| compound | system | method | remark | activation barrier (from the adsorbed state) [eV] | transition-state energy (relative to the separated reactants) [eV] | reaction energy (from the separated reactants to the adsorbed products) [eV] | reaction energy (from the separated reactants to the separated products) [eV] | desorption energy of the gaseous product [eV] |
|---|---|---|---|---|---|---|---|---|
| a-SiO2 (4.1 OH/nm²) | reaction C3H9Si* + H2 → C3H10Si + H* at a full inhibitor layer of (dimethylamino)trimethylsilane (bound by SiMe3(NMe2) + H* → SiC3H9* + C2H7N; 2.8 per nm²), 1.45 nm² cell | rev-vdW-DF2//r2SCAN+rVV10 | r2SCAN+rVV10 missed its lab check on layers' densities and losses; one patch of a glass that a learned potential made; the slab has a lower form | 2.41 | 2.38 | 0.77 | 1.13 | 0.36 |